Calculated properties

Crystal, Symmetry, Case, lab value, Method, Remark, Result
ZnWN2, P63/mmc, -, -, r²SCAN, -, nearest-neighbour W–N distance 2.12 Å; nearest-neighbour Zn–N distance 2.18 Å
Ca2Ni2Zn3, C2/m, -, -, r²SCAN, -, phonon cutoff energy 32 meV
β-magnesium molybdate, "C2/m, #12", free holes, -, r2SCAN + spin-orbit coupling, "The holes are so heavy that they may hop rather than move in bands, which the calculation assumes", thermopower at 600 K for a doping level of 1e+18 cm⁻³ 815 μV K⁻¹; thermopower at 600 K for a doping level of 1e+19 cm⁻³ 617 μV K⁻¹; thermopower at 600 K for a doping level of 1e+20 cm⁻³ 419 μV K⁻¹; thermopower at 600 K for a doping level of 1e+21 cm⁻³ 226 μV K⁻¹
CdBeS2, Pna21, -, -, r²SCAN, -, Cd root mean square displacement (1D RMSD) at 298 K 0.108 Å; Be root mean square displacement (1D RMSD) at 298 K 0.097 Å; S root mean square displacement (1D RMSD) at 298 K 0.090 Å
GeAsP, "C2, #5", T = 600 K, -, r2SCAN+rVV10, -, size of cubic forces relative to harmonic forces in per cent for classical thermal motion 22; four-phonon share of heat-carrying phonon scattering in per cent 11; percentage of κ_lat carried by phonon coherences 1
bismuth iron molybdate, "C2/c, #15", -, -, HSE, -, optical permittivity ε_opt 5.10; refractive index 2.26; birefringence 0.097; below-gap reflectance 0.149; α_e 34.3 Å³ per formula unit
Sr₃Al₂P₄, "C2/c, #15", -, -, r²SCAN, -, "ω_LO,max 429 cm-1"
CaLa₂HfO₆, "P2₁/c, #14", -, -, r²SCAN, -, Fröhlich polaron constant α of conduction electrons 5.03; electron polaron binding energy E_p 331 meV; mean longitudinal optical phonon energy 61 meV
AlVMoO7, Pnma, electrons, -, r2SCAN + spin-orbit coupling, -, thermopower at 600 K for a doping level of 1e+18 cm⁻³ -751 μV K⁻¹; thermopower at 600 K for a doping level of 1e+19 cm⁻³ -553 μV K⁻¹; thermopower at 600 K for a doping level of 1e+20 cm⁻³ -353 μV K⁻¹; thermopower at 600 K for a doping level of 1e+21 cm⁻³ -145 μV K⁻¹
gadolinium zirconate, "C2/m, #12", T = 300 K, Gd2Zr2O7 (phase not stated): thermal conductivity 1.6 W/(m K), r²SCAN, -, lattice component of thermal conductivity (κ_l) 4.9 W m-1 K-1; isotopically pure lattice thermal conductivity 4.9 W m-1 K-1; lattice thermal conductivity κ_L for 100 nm grains 3.5 W m-1 K-1; thermal diffusivity of the lattice 2.5 mm²/s; isochoric volumetric heat capacity 1.97 MJ/(m³ K); heat-capacity-weighted anharmonic linewidth-to-frequency ratio in percent 3.3
HfNiSi, "Pnma, #62", mobile electrons, -, r2SCAN + spin-orbit coupling, "The undoped crystal's own electrons and holes change the coefficient by 10 μV/K or more up to 10²¹ per cm³ at 300 K, up to 10²¹ at 600 K and up to 10²¹ at 900 K, and the second set's often at heavier doping and lower temperature too. Those values hang on the overlap, and on giving electrons and holes the same relaxation time. HSE06 gives these bands no gap", thermopower at 900 K for a doping level of 1e+18 cm⁻³ -52 μV K⁻¹; thermopower at 900 K for a doping level of 1e+19 cm⁻³ -53 μV K⁻¹; thermopower at 900 K for a doping level of 1e+20 cm⁻³ -58 μV K⁻¹; thermopower at 900 K for a doping level of 1e+21 cm⁻³ -88 μV K⁻¹
Sr₂CaP₂, "Cmc2₁, #36", -, -, r²SCAN, -, refractive index for light polarized along the a axis 2.522; refractive index for light polarized along the b axis 2.511; index of refraction for c-polarized light 2.541